First-principles data

Within HISS, an As-on-Si substitution paired with a H interstitial in alpha-quartz silica (total magnetization (μB): 1 for q = -1, 0 for q = -2, metastable minimum for q = -1) (remark: one charge is never the lowest (negative U); the pair isn't bound at some charges; such values missed their lab check) is found to have a relaxation energy in charge state -1, from the equilibrium geometry of charge state -2 of 2.10 eV and a relaxation energy in charge state -2, from the equilibrium geometry of charge state -1 of 2.12 eV.